First-principles data

| Formula | Symmetry | System | experiment | Theory | Calculated smallest direct gap [eV] |
|---|---|---|---|---|---|
| Al4PAs2Sb | P-42m, No. 111 | - | - | WC | 0.544 |
| PbSe2 | Pa-3, No. 205 | - | - | HISS | 1.520 |
| InAl2N3 | Imm2, No. 44 | - | - | revPBE0 | 3.715 |
| rock-salt NaBr | Fm-3m, No. 225 | +1% axial strain in the [110] direction | unstrained NaBr (rock-salt, Fm-3m): band gap = 7.5 eV (approximate) | GW (G0W0@PBE) | 6.713 |
| Mg2AgInSe4 | I-42m, No. 121 | P = 1 GPa | - | r2SCAN+D4 | 1.755 |
| Cu3VSe3Te | R3m, No. 160 | - | - | DFT (r2SCAN) | 1.252 |
| InGa3P2As2 | Pm, No. 6 | - | - | hybrid DFT (HSE06) | 1.114 |
| zinc-blende SiGe | F-43m | +1.2% biaxial strain in the (110) plane | - | DFT-PBEsol | 1.328 |
| MgCd2Se2Te | Cmc21, No. 36 | - | - | hybrid DFT (HSE06) | 1.498 |
| SrCoO6Br | P312, No. 149 | with the lattice vectors of SrCoO6I | - | PBEsol+U | 0.642 |
| zinc-blende ZnS | - | - | band gap = 3.6 eV (sphalerite, at Γ) | HSEsol | 3.229 |
| Au4H4SeS3 | Cm, No. 8 | under biaxial strain of -0.8% in the (100) plane | - | r2SCAN-L | 1.802 |